| Compound | Case | Theory | Remark | Minimum Zr–Te interatomic distance in charge state +1 [angstrom] | off-centre displacement of the Zr atom at charge +1 [angstrom] | Minimum Zr–As interatomic distance in charge state -3 [angstrom] | off-centre displacement of the Zr atom at charge -3 [angstrom] |
|---|---|---|---|---|---|---|---|
| alpha-As2Te3 | Zr(As), 4i lattice site, nearest-neighbour shell of 6 Te atoms, mean separation 2.87 Å | DD-RSH-CAM | this charge state isn't settled | 2.83 | 0.26 | 2.68 | 0.55 |